| formula | method | remark | barrier height from the separately adsorbed reactants [eV] |
|---|---|---|---|
| surface reaction CH₃C(O)₂CHC(CH₂)O* + O* ⟶ CH₃C(O)₂CHC(CH)O* + OH* on the Ru(10-11) slab | r2SCAN+rVV10//rev-vdW-DF2 | the same calculation in rev-vdW-DF2 missed its lab check; close to its periodic image, so may depend on the cell's size | 1.61 |